r2SCAN meta-GGA gives Ge substituting for Sb (site 4 of 6) in In2GaAl3Sb6 (Pm) (1 in 24) (remark: doubtful) a substitutional energy of 0.87 eV.

DFT-LDA gives the (0001) surface plane of C40 niobium disilicide (P6₂22, hexagonal) (11.0 Å film) (remark: doubtful: it includes the strain energy of another functional's geometry) a surface energy γ of 2.63 J/m2.

r²SCAN+rVV10 gives the (100) surface plane of TaCo₄Al₃ (I4/mmm, tetragonal) (4.1 Å film) a WF of 4.80 eV.

r2SCAN meta-GGA gives the (100) surface plane of CsTlCu₂Cl₄ (I222, orthorhombic) (14.7 Å film) an E_vac − E_VBM of 5.62 eV.

DFT-LDA gives MgBePbGeP₄ (I4̄, tetragonal) an electron effective mass of 0.32 m0.

WC gives neutral B at an interstitial site in NiAgCu₆ (Pm, monoclinic) (32-atom cell, from the pure elements) (remark: doubtful: it includes the strain energy of another functional's geometry) an E_f of 0.61 eV.

r2SCAN meta-GGA predicts that a Ge dopant on an Al site (site 4 of 6) in IrPtNi₄Al₆ (P1, triclinic) (1 in 18) has a cell length a of 2.921 Å, a b of 6.535 Å, a lattice parameter c of 8.278 Å, an average distance from the dopant site to its 13 nearest neighbors of 2.687 Å and a relative change in volume per atom of 0.238 %.

DFT (PBEsol) predicts that Sr₂Ni₂Pd₄Sn (C2, monoclinic) has a mean density of states in a window of roughly ±0.4 eV centred on E_F of 0.643 states/eV per atom, a modulus of rigidity (Hill average) of 30.79 GPa, a Hill-averaged Young's modulus of 83.87 GPa, a Γ-point frequency of the computational cell's topmost phonon branch of 228.9 cm⁻¹, a formation energy referenced to the C2/m phases of Sr₂Pd₆Sn and Sr₂Ni₆Sn of 21.86 meV/atom and a polycrystalline Poisson's ratio ν (Hill average) of 0.362.

DFT (PBEsol) gives the (11-20) surface of Ba2In6Sn (P-3m1) (13.5 Å film) a theoretical electronic band gap of 0.00 eV.

GW (G0W0@r²SCAN) gives a Ti dopant on a Mg site in magnesium aluminium oxide spinel (Fd3̄m, cubic) (1 in 8) a theoretical largest eigenvalue gap in the neighborhood of the Fermi level of 5.300 eV and a theoretical HOMO-LUMO gap of 2.676 eV.

sX-LDA gives the (11-20) surface of CsBiSTe (R3m) (10.9 Å film) a theoretical electronic band gap of 1.58 eV.

DFT (PBEsol) predicts that neutral antisite Nb on the Ru sublattice in NbRuIr₂ (P4/mmm, tetragonal) (32-atom cell, from the pure elements) has an E_f of 0.21 eV.